DFT results

- HgV2O6 (space group Pbca): DFT (r2SCAN) minimum vanadium–oxygen bond distance d_min 1.60 angstrom, minimum mercury–oxygen bond distance d_min 2.06 angstrom
- Sc2PtSi (space group Amm2): DFT (r2SCAN) spectral position of the reflectivity minimum 450 nm, dip reflectivity R_dip 40 %
- Cu6AuSi (space group P-6m2): DFT (r2SCAN) B_0 162 GPa
- Mg5Zn4Sn (space group P4/mmm), Sn-119 Moessbauer spectrometry: DFT (r2SCAN) Sn isomer shift relative to CaSnO3 or SnO2 2.51 mm/s, tin quadrupole splitting Δ 0.48 mm/s, principal component of the electric field gradient at the tin site -5.74 ×10²¹ V/m², EFG asymmetry (Sn) 0.00
- BaCo2(AsO4)2 (space group P-1): r2SCAN+U formation enthalpy -1.8 eV/atom
- Ba3ZrTa4O15 (space group P4/mbm): DFT (r2SCAN) calculated min. direct gap 2.75 eV, calculated E_g^SOC 2.74 eV
- Ba4Pt2Cl (space group R-3m): r2SCAN+rVV10 C_abs/V of a small sphere in water (400–700 nm) 21 μm²/μm³, C_abs/V of a small sphere in water (700–1350 nm) 12 μm²/μm³
- SrCa2MgNi (space group P4/mmm): DFT (r2SCAN) ħω_p 3.27 eV, r.m.s. Fermi speed 4.77 ×10⁵ m/s, product of resistivity and mean free path 23.5 ×10⁻¹⁶ Ω m², plasma frequency along the direction where it is lowest 3.17 eV, highest plasma frequency ω_p in any direction 3.45 eV, ρλ along the most favorable axis 21.3 ×10⁻¹⁶ Ω m²
- K2Ba(NO2)4 (space group C2/m): r2SCAN+SOC magnitude of the valence-band spin splitting 0.00 meV, spin-splitting coefficient α_VB 0.00 eV Å, spin splitting of the conduction band 0.00 meV, SOC-induced spin-splitting parameter α (conduction band) 0.00 eV Å
- UPdPt6 (space group P4/mmm): DFT (r2SCAN) average Bader volume of U 15.7 Å^3, average Bader volume of Pd 14.5 Å^3, average Bader volume of Pt 16.8 Å^3
- TiHTeI (space group R3m): hybrid DFT (HSE06) calculated min. direct gap 2.00 eV, calculated E_g^SOC 1.32 eV, calculated smallest direct gap including spin–orbit coupling (SOC) 1.75 eV
- Ti4NbFe5 (space group P4/mmm): DFT (r2SCAN) average Bader volume of Ti 9.6 Å^3, average Bader volume of Nb 14.1 Å^3, average Bader volume of Fe 15.7 Å^3
- HfNb2Cr8Al (space group R3m): DFT (r2SCAN) B_0 220 GPa
- Ta4ZnSi (space group I422): DFT (r2SCAN) Zn quadrupolar coupling magnitude 17.0 MHz, highest-frequency Zn NQR line 5.11 MHz, principal component of the electric field gradient at the silicon site 2.66 ×10²¹ V/m², EFG asymmetry (Si) 0.00
- Li3Sr3La5O12 (space group Pm): hybrid DFT (HSE06) calculated min. direct gap 4.40 eV, calculated E_g^SOC 4.28 eV
- Na3Li3Ti2F12 (space group P-1): r2SCAN+U energy above the hull (EAH) 0.0 meV atom⁻¹, density 2.89 g/cm^3 [measured: Na3Li3Ti2F12 (garnet, Ia-3d): density = 2.88 g/cm³ (powder, experimental density, not X-ray)]
- KCdBe2F8 (space group C2/m): DFT (r2SCAN) K 3p PDOS per atom integrated over occupied states 6.0, occupied K 3p band center relative to the valence band maximum -9.37 eV, Cd 4d PDOS per atom integrated over occupied states 10, occupied Cd 4d band center relative to the valence band maximum -4.56 eV, F 2p PDOS per atom integrated over occupied states 5.6, occupied F 2p band center relative to the valence band maximum -1.89 eV
- Ba2NdMoO6 (space group P-1): r2SCAN+U elastic stiffness constant C24 -11.6 GPa, elastic stiffness constant C25 2.9 GPa, elastic stiffness constant C26 -25.6 GPa, elastic stiffness constant C34 -2.1 GPa, elastic stiffness constant C35 -6.5 GPa, elastic stiffness constant C36 40.2 GPa
- K2SnBi (space group Pbcm): r2SCAN+rVV10 density of states at the Fermi level with spin-orbit coupling 0.16 per eV per atom
- K5Pb2S5 (space group C2/m): r2SCAN+rVV10 ε_1 at 633 nm 5.8, imaginary part of the dielectric constant at a wavelength of 633 nm 1.9
- NaAgHfTe3 (space group P21/m): r2SCAN+rVV10 minimum silver–tellurium bond distance d_min 2.74 angstrom, minimum hafnium–tellurium bond distance d_min 2.83 angstrom, minimum sodium–tellurium bond distance d_min 3.26 angstrom
- Mn2Pd6Au (space group Fmmm): DFT (r2SCAN) avg. Bader charge (Mn) 0.94 e, avg. Bader charge (Pd) -0.24 e, avg. Bader charge (Au) -0.43 e
- LaMgIr2Ga2 (space group P-3m1): DFT (r2SCAN) spectral width of the hyperbolic regime 0.00 eV, average imaginary part of the interband relative permittivity (800–2500 nm) 34
- RbCuTe (space group P-6m2): r2SCAN+rVV10 average Bader volume of Rb 28.5 Å^3, average Bader volume of Cu 21.1 Å^3, average Bader volume of Te 41.1 Å^3